Simulation summary

Compound; Symmetry; Method; Energy of formation [eV per atom]
orthorhombic RaTe2O5; P212121, orthorhombic; r2SCAN meta-GGA; -1.65
trigonal CaPb2I6; P-31m, trigonal; r²SCAN+rVV10; -1.10
trigonal SrCd2BrCl5; P3m1, trigonal; r²SCAN+D3; -1.76
trigonal Ba2LaN2Cl; P-3m1, trigonal; r²SCAN+rVV10; -1.60